Crystal	Symmetry	Functional	Remark	Energy of formation [eV/atom]
Sn3SiC4	P-43m	GGA-PBEsol	doubtful: it includes the strain energy of another functional's geometry	0.6
Na2BiSbO4	C2, no. 5	MACE-MPA-0 (machine-learned potential)	-	-1.6
Ti6AlTlN2	Fm-3m	GGA-PBEsol	doubtful: it includes the strain energy of another functional's geometry	-0.9
Pd3PtGe4	Pm, no. 6	DFT-LDA	-	-0.5